formula; system; functional; remark; F 1s binding energy (referenced to the vacuum level of the adsorbate-free surface, calibrated to one measured line) [eV]
hydroxylated (-111) surface of monoclinic HfO2 (2.3 terminal OH/nm², 2.3 bridging OH/nm², 2.3 H2O/nm²); F atom (bonded to Hf of the surface) of reacted F2 (split into 2 × F (on Hf)), coverage 0.76 per nm²; HSE06 ΔSCF on r2SCAN+rVV10 geometries; "its lab check passed, but had no case like this; other products may be lower"; 688.33
Si(100)-(2×1):Cl with Cl–Si–Si–Cl dimers; "F atom (in F5Ta; bonded to Ta; F-Ta 1.87 Å; one of 3 alike) of reacted TaF5 (turned into ClF5Ta (with Cl from the slab, on Si)), coverage 0.85 per nm²"; r2SCAN ΔSCF on r2SCAN+rVV10 geometries; "its lab check passed, but had no case like this; other products may be lower"; 690.70